zirconium diiodide (ZrI$_2$) (P6$_3$/mmc), temperature: 300; r2SCAN+D4; highest principal lattice thermal conductivity (LTC) at 300 K from an r2SCAN phonon BTE calculation 13.93 W/mK; Tr(κ$_L$)/3 of the isotopically pure material at 300 K (BTE, r2SCAN functional) 9.67 W/mK; four-phonon contribution to the total scattering rate of heat-carrying phonons at 300 K (BTE, r2SCAN) 5.7 %; phonon MFP at 50% of cumulative κ$_L$ at 300 K from the Boltzmann transport equation with r2SCAN 68.2 nm; a-axis lattice thermal conductivity at 300 K (r2SCAN, phonon BTE) 13.93 W/mK; lattice thermal conductivity along the b axis at 300 K (BTE, r2SCAN) 13.93 W/mK
Li$_2$AlBS$_4$ (I-4), temperature: 300; DFT (r2SCAN); highest principal lattice thermal conductivity (LTC) at 300 K from an r2SCAN phonon BTE calculation 16.58 W/mK; Tr(κ$_L$)/3 of the isotopically pure material at 300 K (BTE, r2SCAN functional) 15.32 W/mK; four-phonon contribution to the total scattering rate of heat-carrying phonons at 300 K (BTE, r2SCAN) 7.7 %; phonon MFP at 50% of cumulative κ$_L$ at 300 K from the Boltzmann transport equation with r2SCAN 80.9 nm; a-axis lattice thermal conductivity at 300 K (r2SCAN, phonon BTE) 14.24 W/mK; lattice thermal conductivity along the b axis at 300 K (BTE, r2SCAN) 14.24 W/mK
gallium nitride (GaN), temperature: 300; DFT (r2SCAN); highest principal lattice thermal conductivity (LTC) at 300 K from an r2SCAN phonon BTE calculation 231.79 W/mK; Tr(κ$_L$)/3 of the isotopically pure material at 300 K (BTE, r2SCAN functional) 314.68 W/mK; four-phonon contribution to the total scattering rate of heat-carrying phonons at 300 K (BTE, r2SCAN) 5.7 %; phonon MFP at 50% of cumulative κ$_L$ at 300 K from the Boltzmann transport equation with r2SCAN 355.7 nm; a-axis lattice thermal conductivity at 300 K (r2SCAN, phonon BTE) 229.64 W/mK; lattice thermal conductivity along the b axis at 300 K (BTE, r2SCAN) 229.64 W/mK; vs expt.: thermal conductivity 2 W/(cm K) (single crystal, 1e+18 carriers per cm³, in the basal plane, 298 K, n-type, laser flash)
rock-salt ScN (Fm-3m); DFT (r2SCAN); highest principal lattice thermal conductivity (LTC) at 300 K from an r2SCAN phonon BTE calculation 39.38 W/mK
beryllium silicon nitride (BeSiN$_2$) (P-4m2), temperature: 300, grain: 20; DFT (r2SCAN); highest principal lattice thermal conductivity (LTC) at 300 K from an r2SCAN phonon BTE calculation 324.73 W/mK; Tr(κ$_L$)/3 of the isotopically pure material at 300 K (BTE, r2SCAN functional) 296.58 W/mK; four-phonon contribution to the total scattering rate of heat-carrying phonons at 300 K (BTE, r2SCAN) 2.2 %; phonon MFP at 50% of cumulative κ$_L$ at 300 K from the Boltzmann transport equation with r2SCAN 160.0 nm; a-axis lattice thermal conductivity at 300 K (r2SCAN, phonon BTE) 324.73 W/mK; lattice thermal conductivity along the b axis at 300 K (BTE, r2SCAN) 324.73 W/mK
AgGaTeS (Pna21), temperature: 300; DFT (r2SCAN); highest principal lattice thermal conductivity (LTC) at 300 K from an r2SCAN phonon BTE calculation 1.06 W/mK; Tr(κ$_L$)/3 of the isotopically pure material at 300 K (BTE, r2SCAN functional) 0.98 W/mK; four-phonon contribution to the total scattering rate of heat-carrying phonons at 300 K (BTE, r2SCAN) 21.9 %; phonon MFP at 50% of cumulative κ$_L$ at 300 K from the Boltzmann transport equation with r2SCAN 40.3 nm; a-axis lattice thermal conductivity at 300 K (r2SCAN, phonon BTE) 1.06 W/mK; lattice thermal conductivity along the b axis at 300 K (BTE, r2SCAN) 0.97 W/mK
delafossite LuAgO$_2$ (R-3m), temperature: 300; DFT (r2SCAN); highest principal lattice thermal conductivity (LTC) at 300 K from an r2SCAN phonon BTE calculation 13.56 W/mK; Tr(κ$_L$)/3 of the isotopically pure material at 300 K (BTE, r2SCAN functional) 12.20 W/mK; four-phonon contribution to the total scattering rate of heat-carrying phonons at 300 K (BTE, r2SCAN) 28.1 %; phonon MFP at 50% of cumulative κ$_L$ at 300 K from the Boltzmann transport equation with r2SCAN 46.4 nm; a-axis lattice thermal conductivity at 300 K (r2SCAN, phonon BTE) 11.44 W/mK; lattice thermal conductivity along the b axis at 300 K (BTE, r2SCAN) 11.44 W/mK
In$_4$Se$_3$S (P6$_3$mc); r2SCAN+rVV10; highest principal lattice thermal conductivity (LTC) at 300 K from an r2SCAN phonon BTE calculation 11.09 W/mK
CdAl4P4S (R3m), temperature: 300; DFT (r2SCAN); highest principal lattice thermal conductivity (LTC) at 300 K from an r2SCAN phonon BTE calculation 28.73 W/mK; Tr(κ$_L$)/3 of the isotopically pure material at 300 K (BTE, r2SCAN functional) 21.73 W/mK; four-phonon contribution to the total scattering rate of heat-carrying phonons at 300 K (BTE, r2SCAN) 10.5 %; phonon MFP at 50% of cumulative κ$_L$ at 300 K from the Boltzmann transport equation with r2SCAN 59.9 nm; a-axis lattice thermal conductivity at 300 K (r2SCAN, phonon BTE) 28.73 W/mK; lattice thermal conductivity along the b axis at 300 K (BTE, r2SCAN) 28.73 W/mK
CsNbO3 (P21/c), temperature: 300; DFT (r2SCAN); highest principal lattice thermal conductivity (LTC) at 300 K from an r2SCAN phonon BTE calculation 1.48 W/mK; Tr(κ$_L$)/3 of the isotopically pure material at 300 K (BTE, r2SCAN functional) 0.87 W/mK; four-phonon contribution to the total scattering rate of heat-carrying phonons at 300 K (BTE, r2SCAN) 8.0 %; phonon MFP at 50% of cumulative κ$_L$ at 300 K from the Boltzmann transport equation with r2SCAN 3.6 nm; a-axis lattice thermal conductivity at 300 K (r2SCAN, phonon BTE) 1.47 W/mK; lattice thermal conductivity along the b axis at 300 K (BTE, r2SCAN) 0.58 W/mK
Cr3MoO6 (R3), temperature: 300; DFT (r2SCAN) (remark: without scattering by spins); highest principal lattice thermal conductivity (LTC) at 300 K from an r2SCAN phonon BTE calculation 30.56 W/mK; Tr(κ$_L$)/3 of the isotopically pure material at 300 K (BTE, r2SCAN functional) 27.04 W/mK; a-axis lattice thermal conductivity at 300 K (r2SCAN, phonon BTE) 24.04 W/mK; lattice thermal conductivity along the b axis at 300 K (BTE, r2SCAN) 24.04 W/mK; c-axis lattice thermal conductivity at 300 K from the Boltzmann transport equation with r2SCAN 30.56 W/mK
Tl2Sn2S5 (C2/c), temperature: 300; r2SCAN+rVV10; highest principal lattice thermal conductivity (LTC) at 300 K from an r2SCAN phonon BTE calculation 0.87 W/mK; Tr(κ$_L$)/3 of the isotopically pure material at 300 K (BTE, r2SCAN functional) 0.72 W/mK; four-phonon contribution to the total scattering rate of heat-carrying phonons at 300 K (BTE, r2SCAN) 16.0 %; phonon MFP at 50% of cumulative κ$_L$ at 300 K from the Boltzmann transport equation with r2SCAN 18.4 nm; a-axis lattice thermal conductivity at 300 K (r2SCAN, phonon BTE) 0.76 W/mK; lattice thermal conductivity along the b axis at 300 K (BTE, r2SCAN) 0.55 W/mK
MgZn4O5 (P3m1); DFT (r2SCAN); highest principal lattice thermal conductivity (LTC) at 300 K from an r2SCAN phonon BTE calculation 35.78 W/mK
Zn$_2$AuInTe$_4$ (I-4), temperature: 300; r2SCAN+rVV10; highest principal lattice thermal conductivity (LTC) at 300 K from an r2SCAN phonon BTE calculation 1.12 W/mK; Tr(κ$_L$)/3 of the isotopically pure material at 300 K (BTE, r2SCAN functional) 1.05 W/mK; four-phonon contribution to the total scattering rate of heat-carrying phonons at 300 K (BTE, r2SCAN) 32.2 %; phonon MFP at 50% of cumulative κ$_L$ at 300 K from the Boltzmann transport equation with r2SCAN 14.3 nm; a-axis lattice thermal conductivity at 300 K (r2SCAN, phonon BTE) 1.12 W/mK; lattice thermal conductivity along the b axis at 300 K (BTE, r2SCAN) 1.12 W/mK
Cs2LiBiO3 (Pnma); DFT (r2SCAN); highest principal lattice thermal conductivity (LTC) at 300 K from an r2SCAN phonon BTE calculation 1.09 W/mK
double perovskite strontium aluminum niobate, temperature: 300; DFT (r2SCAN); highest principal lattice thermal conductivity (LTC) at 300 K from an r2SCAN phonon BTE calculation 8.83 W/mK; Tr(κ$_L$)/3 of the isotopically pure material at 300 K (BTE, r2SCAN functional) 8.84 W/mK; four-phonon contribution to the total scattering rate of heat-carrying phonons at 300 K (BTE, r2SCAN) 17.9 %; phonon MFP at 50% of cumulative κ$_L$ at 300 K from the Boltzmann transport equation with r2SCAN 6.4 nm; a-axis lattice thermal conductivity at 300 K (r2SCAN, phonon BTE) 8.83 W/mK; lattice thermal conductivity along the b axis at 300 K (BTE, r2SCAN) 8.83 W/mK
Cd$_2$ZnAs$_6$ (F222), temperature: 300; r2SCAN+rVV10; highest principal lattice thermal conductivity (LTC) at 300 K from an r2SCAN phonon BTE calculation 3.13 W/mK; Tr(κ$_L$)/3 of the isotopically pure material at 300 K (BTE, r2SCAN functional) 2.30 W/mK; four-phonon contribution to the total scattering rate of heat-carrying phonons at 300 K (BTE, r2SCAN) 13.3 %; phonon MFP at 50% of cumulative κ$_L$ at 300 K from the Boltzmann transport equation with r2SCAN 50.3 nm; a-axis lattice thermal conductivity at 300 K (r2SCAN, phonon BTE) 1.87 W/mK; lattice thermal conductivity along the b axis at 300 K (BTE, r2SCAN) 1.87 W/mK
CaGe2O5 (Pbam); DFT (r2SCAN); highest principal lattice thermal conductivity (LTC) at 300 K from an r2SCAN phonon BTE calculation 11.96 W/mK; phonon thermal conductivity divided by linear expansion coefficient at 300 K from r2SCAN 1.48 MW/m
ZnGaAlO$_4$ (Imma), temperature: 300; DFT (r2SCAN); highest principal lattice thermal conductivity (LTC) at 300 K from an r2SCAN phonon BTE calculation 25.21 W/mK; Tr(κ$_L$)/3 of the isotopically pure material at 300 K (BTE, r2SCAN functional) 24.69 W/mK; four-phonon contribution to the total scattering rate of heat-carrying phonons at 300 K (BTE, r2SCAN) 2.7 %; phonon MFP at 50% of cumulative κ$_L$ at 300 K from the Boltzmann transport equation with r2SCAN 132.5 nm; a-axis lattice thermal conductivity at 300 K (r2SCAN, phonon BTE) 23.91 W/mK; lattice thermal conductivity along the b axis at 300 K (BTE, r2SCAN) 25.21 W/mK
BaGeAs$_2$ (I-42d), temperature: 300; r2SCAN+rVV10; highest principal lattice thermal conductivity (LTC) at 300 K from an r2SCAN phonon BTE calculation 0.93 W/mK; Tr(κ$_L$)/3 of the isotopically pure material at 300 K (BTE, r2SCAN functional) 0.81 W/mK; four-phonon contribution to the total scattering rate of heat-carrying phonons at 300 K (BTE, r2SCAN) 14.7 %; phonon MFP at 50% of cumulative κ$_L$ at 300 K from the Boltzmann transport equation with r2SCAN 6.5 nm; a-axis lattice thermal conductivity at 300 K (r2SCAN, phonon BTE) 0.93 W/mK; lattice thermal conductivity along the b axis at 300 K (BTE, r2SCAN) 0.93 W/mK
zinc-blende beryllium oxide, temperature: 300; DFT (r2SCAN); highest principal lattice thermal conductivity (LTC) at 300 K from an r2SCAN phonon BTE calculation 459.08 W/mK; Tr(κ$_L$)/3 of the isotopically pure material at 300 K (BTE, r2SCAN functional) 469.06 W/mK; four-phonon contribution to the total scattering rate of heat-carrying phonons at 300 K (BTE, r2SCAN) 5.2 %; phonon MFP at 50% of cumulative κ$_L$ at 300 K from the Boltzmann transport equation with r2SCAN 114.0 nm; a-axis lattice thermal conductivity at 300 K (r2SCAN, phonon BTE) 459.08 W/mK; lattice thermal conductivity along the b axis at 300 K (BTE, r2SCAN) 459.08 W/mK; vs expt.: BeO (bromellite, P63mc): thermal conductivity 370 W/(m K) (in the basal plane)
Ag$_2$InGaTe$_4$ (I-4), temperature: 300; r2SCAN+rVV10; highest principal lattice thermal conductivity (LTC) at 300 K from an r2SCAN phonon BTE calculation 1.48 W/mK; Tr(κ$_L$)/3 of the isotopically pure material at 300 K (BTE, r2SCAN functional) 1.47 W/mK; four-phonon contribution to the total scattering rate of heat-carrying phonons at 300 K (BTE, r2SCAN) 28.2 %; phonon MFP at 50% of cumulative κ$_L$ at 300 K from the Boltzmann transport equation with r2SCAN 74.7 nm; a-axis lattice thermal conductivity at 300 K (r2SCAN, phonon BTE) 1.48 W/mK; lattice thermal conductivity along the b axis at 300 K (BTE, r2SCAN) 1.48 W/mK
ZnGa$_2$SnAs$_4$ (I-4), temperature: 300; r2SCAN+rVV10; highest principal lattice thermal conductivity (LTC) at 300 K from an r2SCAN phonon BTE calculation 23.10 W/mK; Tr(κ$_L$)/3 of the isotopically pure material at 300 K (BTE, r2SCAN functional) 23.05 W/mK; four-phonon contribution to the total scattering rate of heat-carrying phonons at 300 K (BTE, r2SCAN) 9.4 %; phonon MFP at 50% of cumulative κ$_L$ at 300 K from the Boltzmann transport equation with r2SCAN 268.5 nm; a-axis lattice thermal conductivity at 300 K (r2SCAN, phonon BTE) 23.10 W/mK; lattice thermal conductivity along the b axis at 300 K (BTE, r2SCAN) 23.10 W/mK
zinc-blende GeSi (F-43m), temperature: 300; DFT (r2SCAN); highest principal lattice thermal conductivity (LTC) at 300 K from an r2SCAN phonon BTE calculation 136.61 W/mK; Tr(κ$_L$)/3 of the isotopically pure material at 300 K (BTE, r2SCAN functional) 206.00 W/mK; four-phonon contribution to the total scattering rate of heat-carrying phonons at 300 K (BTE, r2SCAN) 11.8 %; phonon MFP at 50% of cumulative κ$_L$ at 300 K from the Boltzmann transport equation with r2SCAN 891.1 nm; a-axis lattice thermal conductivity at 300 K (r2SCAN, phonon BTE) 136.61 W/mK; lattice thermal conductivity along the b axis at 300 K (BTE, r2SCAN) 136.61 W/mK